Simulation summary

Compound; Space group; Case; Functional; Result
Al3GaN4; Cm; (001)-plane biaxial strain: -0.5%; PBEsol; "directionally averaged hole effective mass (harmonic mean) 0.687 mₑ; strain-induced change in total energy 0.685 meV/atom; average in-plane normal stress (+ tensile, − compressive) -1.942 GPa"
FeNbO2S2; Pm; at 8 GPa; PBE; net magnetic moment μ 0.2 μ_B/atom